Calculated properties

Compound  Space group  Case  Theory  Remark  Result
Sc15RuN16  Im-3m, No. 229  -  r2SCAN  -  density of states within about 0.4 eV of the Fermi energy 0.150 states/eV per atom; spin polarization around the Fermi energy -60.70 %; largest local spin magnetic moment μ_spin 0.634 μB
Nb6RhAu  Pm-3  neutral Rh-on-Au antisite, 32-atom cell  HISS  -  density of states within about 0.4 eV of the Fermi energy 0.722 states/eV per atom
YIrInGa4  P4/mmm, No. 123  neutral vacancy on the Ir sublattice, 28-atom supercell  HSE12s  -  density of states within about 0.4 eV of the Fermi energy 0.284 states/eV per atom
Ba2Zn3HgAl2Ge2  C2, No. 5  -  PBEsol  -  density of states within about 0.4 eV of the Fermi energy 0.330 states/eV per atom; mixing energy relative to BaZn2AlGe and BaHg2AlGe in the Imm2 structure -13.55 meV per atom
Ca2YCu2  P4/mbm, No. 127  -  r2SCAN  -  density of states within about 0.4 eV of the Fermi energy 0.686 states/eV per atom
Ir2W2PO9  Cm, No. 8  long dopant–dopant distance  PBEsol  -  density of states within about 0.4 eV of the Fermi energy 0.343 states/eV per atom; energy of the pair relative to the two isolated defects 0.797 eV
A15 Cr3Rh  Pm-3n  Ni substituting for Rh, 1 in 8  r2SCAN-L  -  density of states within about 0.4 eV of the Fermi energy 1.430 states/eV per atom
Ti4In2C  I41/amd, No. 141  Mo substitutional on Ti (13-fold site), 1 in every 16 substituted  r2SCAN+D3(BJ)-ATM  -  density of states within about 0.4 eV of the Fermi energy 0.678 states/eV per atom
ZrSnS2Te2  P3m1, No. 156  Sb substitutional on Sn (next to 6 Te), 1 in every 8 substituted  rVV10  -  density of states within about 0.4 eV of the Fermi energy 0.447 states/eV per atom
La6AuAg  C2/m, No. 12  Li substitutional on Ag, 1 in every 4 substituted  PBEsol  -  density of states within about 0.4 eV of the Fermi energy 1.213 states/eV per atom
CaHf3N4  P63/mmc  Nb substituting for Ca, 1 in 6  HSEsol  -  density of states within about 0.4 eV of the Fermi energy 0.205 states/eV per atom
Nb2WMo4  R3m, No. 160  -  vdW-DF3-opt2  -  density of states within about 0.4 eV of the Fermi energy 0.530 states/eV per atom
Cr4NiGaS8  I-4m2  neutral Ga-on-Cr antisite, 28-atom cell  r2SCAN  doubtful: the cells may be in different spin or electronic states, so their differences needn't come from the stated change  density of states within about 0.4 eV of the Fermi energy 0.158 states/eV per atom; spin polarization around the Fermi energy -76.38 %
MgLaNi2P2  P-3m1, No. 164  Li substitutional on Mg, 1 in every 4 substituted  HISS  -  density of states within about 0.4 eV of the Fermi energy 0.298 states/eV per atom
WMo11  Immm, No. 71  neutral W antisite on the Mo site (site 2 of 5), 24-atom supercell  mBEEF  -  density of states within about 0.4 eV of the Fermi energy 0.596 states/eV per atom
AgCu3Al12  Fmmm, No. 69  Li substitutional on Cu (next to 4 Ag and 8 Al), 1 in every 6 substituted  PBEsol  doubtful: it relaxed to a cell whose proportions differ from the given one's by over 8%  density of states within about 0.4 eV of the Fermi energy 0.295 states/eV per atom
Mg6La2Si3  P31m  neutral Si vacancy, 66-atom cell  HSE06  -  density of states within about 0.4 eV of the Fermi energy 0.215 states/eV per atom
Rh2PtIn  P4/mmm, No. 123  neutral Pt antisite on the Rh site, 32-atom supercell  HSE06  -  density of states within about 0.4 eV of the Fermi energy 0.553 states/eV per atom
La8As5S3  R-3m, No. 166  neutral La interstitial, 32-atom supercell  PBEsol  -  density of states within about 0.4 eV of the Fermi energy 0.435 states/eV per atom
TiCu3  P63/mmc, No. 194  Mn substitutional on Cu, 1 in every 18 substituted  r2SCAN  -  density of states within about 0.4 eV of the Fermi energy 0.758 states/eV per atom
Ta2RhC  R-3m, No. 166  Mo substitutional on Ta, 1 in every 14 substituted  HSE06  -  density of states within about 0.4 eV of the Fermi energy 0.393 states/eV per atom
NiAu2Zn  P4/mmm  neutral Au-on-Ni antisite, 32-atom cell  PBEsol  -  density of states within about 0.4 eV of the Fermi energy 0.324 states/eV per atom
nickeline (nickel monoarsenide)  -  -  LDA  -  density of states within about 0.4 eV of the Fermi energy 0.590 states/eV per atom
Ti3SiCN  P-3m1, No. 164  neutral vacancy on the C sublattice, 48-atom supercell  r2SCAN  -  density of states within about 0.4 eV of the Fermi energy 0.382 states/eV per atom